{"formula": "the gas-phase dissociative electron attachment e⁻ + InH(OtBu) → In(OtBu)⁻ + H", "xc": "PBE0-D3(BJ)//ωB97X-D3(BJ)", "remark": "not checked against measurements", "thermochemical threshold at 0 K [eV]": 0.65}
{"formula": "gas-phase dissociative ionization e⁻ + RhMe(CO)4 → Rh(CO)4 + CH3⁺ + 2 e⁻", "xc": "B2GP-PLYP-D3(BJ)//ωB97X-D3(BJ)", "remark": "not checked against measurements", "thermochemical threshold at 0 K [eV]": 11.87}